## HfO2:Zr in the polar orthorhombic phase at 50% cation substitution, the dopants filling adjacent (100) cation planes in turn, polarization flipped uniformly in a stress-free Hf16Zr16O64 cell, Pbcm route with oxygen moving to the other side of the cation planes
DFT-LDA results
remark: the same calculation in r2SCAN+rVV10 missed its lab check; real films switch at far lower fields
intrinsic coercive field from the maximum slope of the switching path, forward: 16.2 MV/cm
intrinsic coercive field from the maximum slope of the switching path, backward: 16.2 MV/cm

## Zr3Hg intermetallic in Pm-3n, no. 223
DFT (r2SCAN) results
unit-cell edge length a: 5.583 Å
measured: a = 5.558 Å (β-W type)